Calculated properties

* Sc2ZrNiCu2Al3 [Amm2, no. 38]: LDA (remark: doubtful: it includes the strain energy of another functional's geometry) formation energy -0.5 eV atom⁻¹